Bi5Ti2Ta15Nb2O54 (P1), (010) surface by r2SCAN → surface energy 0.87 J/m²
(11-20) MoTeSe surface (R3m, no. 160) by r2SCAN+rVV10 → surface energy 1.18 J/m²
Ag3SiH2I3 (P2_1/m, no. 11) by r2SCAN → volume 28.2 Å³ per atom
Ni9Pd2B10 (Pm-3m, no. 221) by r2SCAN → density 7.41 g/cm³, energy above competing phases 87 meV/atom, cohesive energy 5.50 eV/atom, states at Fermi level 0.44 per eV per atom